Calculated properties

## tetragonal perovskite lead titanate
DFT-r2SCAN results
remark: doubtful: it includes the strain energy of another functional's geometry
energy difference ΔE with respect to the Pm-3m phase: -27.06 meV atom⁻¹

## tetragonal sodium niobate (P4/mbm)
LAK results
remark: doubtful: it includes the strain energy of another functional's geometry
energy difference ΔE with respect to the Pm-3m phase: -28.09 meV atom⁻¹

## cubic perovskite lead hafnate, relaxed from Pmmm
HSEsol results
remark: doubtful: it includes the strain energy of another functional's geometry
energy difference ΔE with respect to the Pm-3m phase: 0.01 meV atom⁻¹